Simulation summary

- cubic RbMnF$_3$(100)/cubic IrP$_3$(100): r²SCAN+rVV10 with HSE06 band edges valence band offset of RbMnF$_3$ with respect to IrP$_3$ -2.18 eV, conduction band offset of RbMnF$_3$ with respect to IrP$_3$ 2.61 eV
- InSe(0001) [P-6m2]/orthorhombic BaTiO$_3$(100): r²SCAN+rVV10 with HSE06 band edges valence band offset of InSe with respect to BaTiO$_3$ 1.72 eV, conduction band offset of InSe with respect to BaTiO$_3$ -0.69 eV
- R3m MoS2(0001) on P-31m SrSb2O6(11-20): r²SCAN+rVV10 with HSE06 band edges valence band offset of MoS$_2$ with respect to SrSb$_2$O$_6$ 3.23 eV, conduction band offset of MoS$_2$ with respect to SrSb$_2$O$_6$ -0.22 eV
- cubic SrO(100)/hexagonal BaAgSb(10-10): r²SCAN+rVV10 with HSE06 band edges valence band offset of SrO with respect to BaAgSb -2.68 eV, conduction band offset of SrO with respect to BaAgSb 1.74 eV
- trigonal HfS$_2$(0001)/palmierite-type Ba$_3$P$_2$O$_8$(0001): r²SCAN+rVV10 with HSE06 band edges valence band offset of HfS$_2$ with respect to Ba$_3$P$_2$O$_8$ -0.71 eV, conduction band offset of HfS$_2$ with respect to Ba$_3$P$_2$O$_8$ -5.92 eV
- cubic Mg$_2$Sn(111)/β-YSF(0001): r²SCAN+rVV10 with HSE06 band edges valence band offset of Mg$_2$Sn with respect to YSF 3.41 eV, conduction band offset of Mg$_2$Sn with respect to YSF -0.08 eV
- tetragonal ZnSnAs$_2$(110)/tetragonal AgInSe$_2$(110): HSE06 hybrid DFT (remark: not checked against measurements) valence band offset of ZnSnAs$_2$ with respect to AgInSe$_2$ 0.57 eV, conduction band offset of ZnSnAs$_2$ with respect to AgInSe$_2$ 0.34 eV
- I-42m Cu2ZnGeSe4(101) on P-3m1 La2O3(0001): r²SCAN+rVV10 with HSE06 band edges valence band offset of Cu$_2$ZnGeSe$_4$ with respect to La$_2$O$_3$ 2.10 eV, conduction band offset of Cu$_2$ZnGeSe$_4$ with respect to La$_2$O$_3$ -2.38 eV
- zinc-blende BeTe(110)/tetragonal CdSnP$_2$(110): r²SCAN+rVV10 with dielectric-dependent hybrid r²SCAN band edges (remark: not checked against measurements) valence band offset of BeTe with respect to CdSnP$_2$ -0.09 eV, conduction band offset of BeTe with respect to CdSnP$_2$ 1.34 eV
- 4H SiC(10-10) on Fm-3m MgO(100): r²SCAN+rVV10 with HSE06 band edges valence band offset of SiC with respect to MgO 1.63 eV, conduction band offset of SiC with respect to MgO -1.92 eV
- tetragonal CuInS$_2$(103)/monoclinic Y$_2$MoO$_6$(110): r²SCAN+rVV10 with HSE06 band edges valence band offset of CuInS$_2$ with respect to Y$_2$MoO$_6$ 2.09 eV, conduction band offset of CuInS$_2$ with respect to Y$_2$MoO$_6$ -0.05 eV
- cubic SrSe(100)/orthorhombic antiperovskite Sr$_3$SiO(010): r²SCAN+rVV10 with HSE06 band edges valence band offset of SrSe with respect to Sr$_3$SiO -2.97 eV, conduction band offset of SrSe with respect to Sr$_3$SiO -0.71 eV
- F-43m InAs(110) on Pnma CaH2(001): r²SCAN+rVV10 with HSE06 band edges valence band offset of InAs with respect to CaH$_2$ 1.93 eV, conduction band offset of InAs with respect to CaH$_2$ -1.91 eV
- Pmc21 AlGaN2(010) [wurtzite (10-10)] on Fm-3m BaS(100): r²SCAN+rVV10 with HSE06 band edges valence band offset of AlGaN$_2$ with respect to BaS -0.42 eV, conduction band offset of AlGaN$_2$ with respect to BaS 0.90 eV
- P21/m HfSe3(001) on C2/c YNbO4(010): r²SCAN+rVV10 with HSE06 band edges valence band offset of HfSe$_3$ with respect to YNbO$_4$ 2.52 eV, conduction band offset of HfSe$_3$ with respect to YNbO$_4$ -1.83 eV
- cubic GaP(110)/cubic AlP(110): r²SCAN+rVV10 with HSE06 band edges valence band offset of GaP with respect to AlP 0.68 eV; vs measured: the interface of AlP with GaP (zincblende): valence band offset 0.55 eV (GaP's edge is the higher)